Formula	Space group	System	Theory	Remark	Result
bare C54 TiSi2(001) surface	-	HfCl4 adsorbed on a full inhibitor layer of trimethoxy(propyl)silane (bound by Si(nPr)(OMe)3 → SiC5H13O2* + CH3O*; 1.3 per nm²), less one molecule per cell,, 1.57 nm² surface unit cell, gas-phase pressure of 10 Pa	transition-state theory on r2SCAN+rVV10	not checked against measurements; the slab has a lower form; with estimated vibrations	log10 of the fractional coverage of physisorbed or chemisorbed intact molecules in equilibrium with the gas at 250 °C, not counting reactions 0.0
Si	Fd-3m	Sc on Si's site at the extrinsic stacking fault on (111), charge -1	r2SCAN (VASP)	-	Bader charge of Sc at the site nearest the fault plane 1.4 e; distance from Sc on the site closest to the fault plane to its nearest Si neighbor 2.551 Å; off-center displacement of Sc at the site closest to the fault plane 0.92 Å; Bader charge on Sc in the bulk-like region far from the fault 1.5 e; smallest scandium–silicon separation well away from the fault 2.595 Å; off-center displacement of Sc far from the fault 0.03 Å